Computed values

crystal	space group	system	functional	remark	result
RuO2	P42/mnm	rutile-type structure, in shear on (110) along [001], other stresses relaxed	r²SCAN	run without spin, though a magnetic state lies lower at the highest stress; past the first instability in r2SCAN	strain normal to the plane (at 28% shear strain) 2.2 %; strain normal to the plane (at 28.9% shear strain) 2.7 %
Si₂N₂O (disilicon dinitride oxide)	Cmc2₁	sinoite structure, axes c < b < a, in shear on (100) along [001], other stresses relaxed	r²SCAN	-	strain normal to the plane (at 21% shear strain) -1.3 %; strain normal to the plane (at 24.5% shear strain) -1.9 %; strain normal to the plane (at 28% shear strain) -2.5 %; strain normal to the plane (at 31.5% shear strain) -3.4 %; strain normal to the plane (at 32.4% shear strain) -3.7 %; strain normal to the plane (at 33.2% shear strain) -4.0 %
GaSb (gallium antimonide)	F-43m	under a constant hydrostatic pressure of 4 GPa, in shear on (111) along [11-2], other stresses relaxed, stress and strain counted from the hydrostatic state	r²SCAN	-	strain normal to the plane (at 21% shear strain) 0.0 %; strain normal to the plane (at 24.5% shear strain) -0.3 %; strain normal to the plane (at 26.3% shear strain) -0.4 %; strain normal to the plane (at 28% shear strain) -0.5 %; strain normal to the plane (at 29.8% shear strain) -0.7 %; strain normal to the plane (at 31.5% shear strain) -0.9 %
Rh (rhodium metal)	Fm-3m	in shear on (001) along [110], other stresses relaxed	r²SCAN	past the first instability in r2SCAN	strain normal to the plane (at 14% shear strain) 3.0 %; strain normal to the plane (at 17.5% shear strain) 4.6 %; strain normal to the plane (at 18.6% shear strain) 5.2 %; strain normal to the plane (at 21% shear strain) 6.7 %; strain normal to the plane (at 24.5% shear strain) 9.1 %